DFT results

compound & system & theory & remark & result \\
\hline
hydroxylated (0001) surface of α-Al₂O₃ at a bridging OH coverage of 15.3 nm⁻² & band of the antisymmetric C-H stretch of CH3 bonded to Si (6 modes per cell) at the reacting site before the step O-SiMe3* + AlMe3 → O-AlMe2* + SiMe4 (earlier: SiMe3(NMe2) binds at O-H and loses NMe2 as HNMe2), 1.4 nm² cell & rev-vdW-DF2 & - & mean bond length ⟨r⟩ of the stretching bonds 1.104 Å \\
complex of one oxygen vacancy and 2 fluorine atoms near the a-ZrO₂/a-SiO₂ interface & 0.3 Å into the amorphous ZrO2 from interface 1 & r2SCAN & one site in one model; shallow levels aren't counted & stable charge state across the a-ZrO₂ band gap 0.00 e \\
amorphous oxide of In and Zn in the atomic ratio 1:3 & In atom (bonded to 6 O; 2.74 Å from the defect) at interstitial H (charge +1; as a hydroxyl; nearest metals Zn at 2.3 Å, Zn at 2.4 Å, In at 2.7 Å, Zn at 2.9 Å and Zn at 3.2 Å) & r2SCAN & such values missed their lab check, which had only other elements; a learned potential made the glass; includes a lasting rearrangement of the glass & ¹¹⁵In quadrupolar coupling constant C_Q 255 MHz; asymmetry parameter of the nuclear quadrupole interaction 0.68 \\
amorphous multicomponent oxide with In, Ga and Zn cations in a mole ratio of 1:3:6 & O atom (bonded to 2 Ga and 1 Zn; 3.60 Å from the defect) at interstitial H (charge +1; as a hydroxyl; nearest metals Ga at 2.4 Å, Ga at 2.5 Å, Zn at 2.6 Å, Zn at 2.7 Å and Ga at 2.9 Å) & r2SCAN & not checked against measurements; a learned potential made the glass; without the cell's charged background, about 0.2 eV higher per unit of positive charge; with the core hole its sign may differ & initial-state O 1s binding energy relative to the average for oxygen in the defect-free film 0.01 eV; O 1s binding energy shift in the initial-state approximation, relative to the same atom without the defect 0.20 eV \\